{"formula": "Li2MgSn", "sg": "#123", "xc": "DFT (PBE)", "bulk modulus [GPa]": 32}
{"formula": "HfZrS4", "case": "2D sheet", "xc": "DFT (r2SCAN)", "hole mass (harmonic mean over directions) [m_e]": 0.275}
{"formula": "AuIn2Sn2", "sg": "#139", "xc": "optB88-vdW", "formation energy [eV per atom]": -0.01}
{"formula": "Co4HfZrSi4", "sg": "#65", "xc": "PET-OMat-S (machine-learned potential)", "lowest optical phonon at the zone centre (negative if imaginary) [cm⁻¹]": 98.35}